First-principles data

Calculations on the reaction CCHCHCHCC* → CCHCHCHC* + C* on Ir(211) with rev-vdW-DF2 (remark: this method missed its lab check) yield a forward activation barrier from the adsorbed reactant of 0.95 eV.